Calculated properties

non-crystalline In-Zn oxide of metal composition In:Zn = 1:3, O atom (neighbours Zn at 1.92 Å (which has 4 O), Zn at 1.95 Å (3 O), Zn at 1.98 Å (4 O), Zn at 2.05 Å (4 O); 2.71 Å from the defect) at an O vacancy (charge 0; the missing O was bonded to 1 In and 3 Zn; nearest metals Zn at 1.5 Å, Zn at 1.5 Å, In at 2.1 Å, Zn at 2.5 Å and Zn at 3.0 Å) by DFT-r2SCAN (remark: not checked against measurements; a learned potential made the glass; it may ionize in a larger cell; with the core hole its sign may differ) → initial-state contribution to the O 1s binding energy shift from the average over O atoms in the defect-free film -0.06 eV, initial-state ΔBE(O 1s) vs. the same atom without the defect 0.15 eV